Computed values

## gaseous Mo(NtBu)(NMe2)⁺, triplet, cation of: (tert-butylimido)(dimethylamido)molybdenum
ωB97X-D3(BJ) results
remark: a ground state's spin is unsure
shortest Mo–N bond length (central atom to ligand): 1.686 angstrom
longest center-to-ligand Mo–N distance: 1.891 angstrom
N-Mo-N bond angle: 110 °

## gaseous Mo(NtBu)(NH2)2⁺, doublet, cation of: diamido(tert-butylimido)molybdenum
ωB97X-D3(BJ) results
shortest Mo–N bond length (central atom to ligand): 1.664 angstrom
longest center-to-ligand Mo–N distance: 1.909 angstrom
smallest ∠(N–Mo–N): 110 °
largest N–Mo–N bond angle: 134 °

## gaseous Mo(NtBu)2(OH)2⁻, doublet, anion of: bis(tert-butylimido)dihydroxomolybdenum
ωB97X-D3(BJ) results
shortest Mo–N bond length (central atom to ligand): 1.753 angstrom
longest center-to-ligand Mo–N distance: 1.771 angstrom
shortest Mo–O bond length (central atom to ligand): 1.987 angstrom
longest center-to-ligand Mo–O distance: 2.015 angstrom
N-Mo-N bond angle: 114 °
smallest N–Mo–O bond angle: 114 °

## gaseous Mo(NH2)5
PBE0-D3(BJ) results
r_min(Mo–N), centre to ligand: 1.936 angstrom
longest Mo–N distance from central atom to ligand: 1.976 angstrom
q(Mo) of the central atom, IAO: 1.59 e
atoms-in-molecules (AIM) charge of the central Mo atom: 2.40 e